Computed values

formula & symmetry & case & method & result \\
\hline
MgLaAg2Al & I-4m2 & - & PBEsol & minimum optical phonon frequency ω$_{min}$ at the Γ point (imaginary modes negative) 80.12 cm⁻¹ \\
orthorhombic CuIrSiS$_4$ & Imma & - & r²SCAN & minimum optical phonon frequency ω$_{min}$ at the Γ point (imaginary modes negative) 112.6 cm⁻¹; direction-averaged lattice contribution to the thermal conductivity at 300 K 16.97 W/m·K; direction-averaged lattice contribution to the thermal conductivity at 300 K with every element isotopically pure 17.11 W/m·K \\
trigonal Ca$_3$Zn$_5$O$_8$ (calcium zinc oxide) & P3m1 & - & PET-MAD-S 1.6 (machine-learned potential) & minimum optical phonon frequency ω$_{min}$ at the Γ point (imaginary modes negative) 21.13 cm⁻¹ \\
HfAu4Zn & Cmmm & - & PBEsol & minimum optical phonon frequency ω$_{min}$ at the Γ point (imaginary modes negative) 23.64 cm⁻¹; electron-phonon coupling constant λ 0.385; 300 K electron mean free path 8.575 nm \\
RbIBr2 & R-3m & - & PET-OMAD-S+D3(BJ) (machine-learned potential) & minimum optical phonon frequency ω$_{min}$ at the Γ point (imaginary modes negative) 44.08 cm⁻¹ \\
alpha-arsenic selenide & - & - & rVV10 & minimum optical phonon frequency ω$_{min}$ at the Γ point (imaginary modes negative) 15.15 cm⁻¹ \\
monoclinic YScO$_4$ (yttrium scandium oxide) & Cm & at a pressure of 6 GPa & r²SCAN & minimum optical phonon frequency ω$_{min}$ at the Γ point (imaginary modes negative) 170.5 cm⁻¹ \\
rhombohedral ZnSc$_2$O (zinc scandium oxide) & R3m & lattice fixed to that of MgSc$_2$O & SevenNet-l3i5 (machine-learned potential) & minimum optical phonon frequency ω$_{min}$ at the Γ point (imaginary modes negative) 82.80 cm⁻¹ \\